monoclinic (P21/c) ZrO2 with Ba on 6.25% of the cation sites and Nb on 12.5% of the cation sites, stress-free, one quasi-random Zr26Nb4Ba2O64 cell / HSE06 (remark: not checked against measurements; the monoclinic phase is strongly distorted) / mean optical permittivity 4.57
O-deficient, Tb-doped monoclinic HfO₂ (P21/c), 6.25% of cation sites holding Tb and 1.56% of O sites empty for charge neutrality, 0 GPa, Hf₃₀Tb₂O₆₃ quasirandom supercell, single configuration / PBEsol (remark: not checked against measurements) / mean optical permittivity 4.88
monoclinic P21/c ZrO₂ with 1.56% anion-site C doping and 1.56% of O sites vacant for charge compensation, Zr₃₂CO₆₂ supercell, zero stress / r²SCAN+rVV10 (remark: not checked against measurements) / mean optical permittivity 5.00
tetragonal P42/nmc ZrO₂ co-doped with Y on 6.25% of cation sites and H on 3.12% of anion sites, 0 GPa, Zr₃₀Y₂O₆₂H₂ quasirandom supercell, single configuration / HSE06 (remark: not checked against measurements) / mean optical permittivity 4.71
polar orthorhombic (Pca21) Hf0.5Zr0.5O2 with Al on 6.25% of the cation sites and P on 6.25% of the cation sites, stress-free, one quasi-random Hf14Zr14Al2P2O64 cell / r²SCAN+rVV10 (remark: not checked against measurements) / mean optical permittivity 4.65
polar orthorhombic (Pca21) Hf0.5Zr0.5O2 with Al on 3.12% of the cation sites and H on 1.56% of the anion sites, stress-free, one quasi-random Zr16Hf15AlO63H cell / PBEsol (remark: not checked against measurements) / mean optical permittivity 5.31
polar orthorhombic (Pca21) ZrO2 with Ge on 6.25% of the cation sites and Ti on 6.25% of the cation sites, stress-free, one quasi-random Zr28Ge2Ti2O64 cell / r²SCAN (remark: not checked against measurements; the polar phase is strongly distorted) / mean optical permittivity 5.02
Sc-V co-doped m-HfO₂ (P21/c), 9.38 cat% Sc and 9.38 cat% V, 0 GPa, Hf₂₆Sc₃V₃O₆₄ quasirandom supercell, single configuration / PBEsol (remark: not checked against measurements) / mean optical permittivity 5.41
HfO₂, tetragonal, S.G. P42/nmc, cation sites 3.12% Sc and 3.12% V, 0 GPa, Hf₃₀ScVO₆₄ quasirandom supercell, single configuration / r²SCAN (remark: not checked against measurements; the tetragonal cell is distorted, and is tetragonal only on average; the cell is held, and may deform if free) / mean optical permittivity 4.75
Sc-W co-doped m-Hf₀.₅Zr₀.₅O₂ (P21/c), 12.5 cat% Sc and 6.25 cat% W, 0 GPa, Hf₁₃Zr₁₃Sc₄W₂O₆₄ quasirandom supercell, single configuration / LDA (remark: not checked against measurements) / mean optical permittivity 5.32
Y,F-codoped polar orthorhombic Hf₀.₅Zr₀.₅O₂ (Pca2₁) with Y on 12.5% of cation sites and F on 6.25% of anion sites, 0 GPa, Hf₁₄Zr₁₄Y₄O₆₀F₄ quasirandom supercell, single configuration / r²SCAN (remark: not checked against measurements) / mean optical permittivity 4.62
gadolinium-doped tetragonal Hf₀.₇₅Zr₀.₂₅O₂ (space group P42/nmc) with Gd on 12.5% of its cation sites and compensating vacancies on 3.12% of its O sites, 0 GPa, Hf₂₁Zr₇Gd₄O₆₂ quasirandom supercell, single configuration / LDA (remark: not checked against measurements; the cell is held, and may deform if free; nearer to cubic than to tetragonal) / mean optical permittivity 5.19
Hf₀.₅Zr₀.₅O₂, tetragonal, S.G. P42/nmc, cation sites 6.25% Ba and 12.5% Nb, 0 GPa, Hf₁₃Zr₁₃Nb₄Ba₂O₆₄ quasirandom supercell, single configuration / r²SCAN (remark: not checked against measurements; the tetragonal cell is distorted, and is tetragonal only on average; the cell is held, and may deform if free) / mean optical permittivity 4.85
Hf₀.₅Zr₀.₅O₂ (polar orthorhombic, No. 29) doped with Ga and P on 3.12% and 3.12% of the cation sites respectively, 0 GPa, Hf₁₅Zr₁₅GaPO₆₄ quasirandom supercell, single configuration / HSE06 (remark: not checked against measurements) / mean optical permittivity 4.46
tetragonal (P42/nmc) ZrO2 with Zn on 6.25% of the cation sites and Mo on 6.25% of the cation sites, stress-free, one quasi-random Zr28Zn2Mo2O64 cell / PBEsol (remark: not checked against measurements; the tetragonal cell is distorted, and is tetragonal only on average; the cell is held, and may deform if free) / mean optical permittivity 5.65
holmium-doped tetragonal HfO₂ (space group P42/nmc) with Ho on 18.8% of its cation sites and compensating vacancies on 4.69% of its O sites, 0 GPa, Hf₂₆Ho₆O₆₁ quasirandom supercell, single configuration / r²SCAN+rVV10 (remark: not checked against measurements; the tetragonal cell is distorted, and is tetragonal only on average; nearer to cubic than to tetragonal) / mean optical permittivity 4.61
Al,H-codoped polar orthorhombic ZrO₂ (Pca2₁) with Al on 6.25% of cation sites and H on 3.12% of anion sites, 0 GPa, Zr₃₀Al₂O₆₂H₂ quasirandom supercell, single configuration / r²SCAN (remark: not checked against measurements) / mean optical permittivity 4.97
ZrO₂, tetragonal, S.G. P42/nmc, cation sites 3.12% Ca and 3.12% W, 0 GPa, Zr₃₀CaWO₆₄ quasirandom supercell, single configuration / r²SCAN (remark: not checked against measurements) / mean optical permittivity 5.04
P21/c ZrO₂ co-doped with 3.12% Sc on the cation sublattice and 1.56% H on the anion sublattice, 0 GPa, Zr₃₁ScO₆₃H quasirandom supercell, single configuration / PBEsol (remark: not checked against measurements) / mean optical permittivity 5.30
tetragonal (P42/nmc) Hf0.5Zr0.5O2 with N on 3.12% of the anion sites and compensating vacancies on 1.56% of the O sites, clamped to the polar phase's (111) plane at -2% biaxial strain, in its own lowest orientation, one quasi-random Hf16Zr16O61N2 cell / PBEsol (remark: not checked against measurements; the tetragonal cell is distorted, and is tetragonal only on average) / mean optical permittivity 5.45
Hf₀.₅Zr₀.₅O₂, tetragonal, S.G. P42/nmc, cation sites 6.25% Si and 6.25% Ce, 0 GPa, Hf₁₄Zr₁₄Si₂Ce₂O₆₄ quasirandom supercell, single configuration / HSE06 (remark: not checked against measurements; the tetragonal cell is distorted, and is tetragonal only on average; the cell is held, and may deform if free) / mean optical permittivity 4.53
magnesium-doped tetragonal Hf₀.₂₅Zr₀.₇₅O₂ (space group P42/nmc) with Mg on 3.12% of its cation sites and compensating vacancies on 1.56% of its O sites, 0 GPa, Zr₂₄Hf₇MgO₆₃ quasirandom supercell, single configuration / r²SCAN+rVV10 (remark: not checked against measurements) / mean optical permittivity 4.96
tetragonal HfO₂ in P42/nmc with La at 3.12% and Y at 3.12% of the cation sites and O vacancies at 1.56% of the O sites for charge neutrality, 0 GPa, Hf₃₀LaYO₆₃ quasirandom supercell, single configuration / r²SCAN+rVV10 (remark: not checked against measurements; the tetragonal cell is distorted, and is tetragonal only on average) / mean optical permittivity 4.71
P21/c Hf₀.₅Zr₀.₅O₂ co-doped with 6.25% Y on the cation sublattice and 3.12% Cl on the anion sublattice, 0 GPa, Hf₁₅Zr₁₅Y₂O₆₂Cl₂ quasirandom supercell, single configuration / r²SCAN (remark: not checked against measurements) / mean optical permittivity 4.73